PBE run on rhombohedral CrW4 in R-3m finished: unit cell dimension a = 4.428 Å, cell length c = 13.54 Å, density = 17.07 g/cm³, ⟨dNN⟩ = 2.697 Å, minimum first-shell distance around Cr = 2.700 Å, first-shell Cr bond distance (max.) = 2.705 Å
PBEsol run on Au6SnGe in Pmm2, -1.6% biaxial strain in the (001) plane finished: unit cell dimension a = 4.764 Å, unit cell dimension b = 5.810 Å, cell length c = 5.121 Å, density = 16.09 g/cm³, ⟨dNN⟩ = 2.883 Å, minimum first-shell distance around Sn = 2.905 Å
PBEsol run on hexagonal V3ScAs5 in P-62m, 6 GPa finished: unit cell dimension a = 7.791 Å, cell length c = 3.610 Å, density = 5.010 g/cm³, ⟨dNN⟩ = 2.331 Å, minimum first-shell distance around Sc = 2.604 Å, first-shell Sc bond distance (max.) = 2.604 Å
PBE run on Ti2Mn2CdGe7 in I-4m2 finished: unit cell dimension a = 3.765 Å, cell length c = 28.07 Å
PBEsol run on hexagonal Pt6HfSi6 in P6/mmm, 10 GPa finished: unit cell dimension a = 5.357 Å, cell length c = 7.656 Å, density = 13.25 g/cm³, ⟨dNN⟩ = 2.460 Å, minimum first-shell distance around Hf = 2.637 Å, first-shell Hf bond distance (max.) = 2.637 Å
r2SCAN+D3(BJ) run on rhombohedral HgPbTe2 in R3m finished: unit cell dimension a = 4.566 Å, cell length c = 25.42 Å, density = 7.196 g/cm³, ⟨dNN⟩ = 2.890 Å, minimum first-shell distance around Hg = 2.742 Å, first-shell Hg bond distance (max.) = 3.049 Å
r2SCAN run on tetragonal NbTaMgO6 in P-421m, under uniaxial strain of -1.6% in the [001] direction finished: unit cell dimension a = 4.749 Å, cell length c = 9.040 Å, density = 6.420 g/cm³, ⟨dNN⟩ = 1.982 Å, minimum first-shell distance around Ta = 1.969 Å, first-shell Ta bond distance (max.) = 1.996 Å
PBE run on TmMn3FeC in P6/mmm finished: unit cell dimension a = 5.072 Å, cell length c = 6.790 Å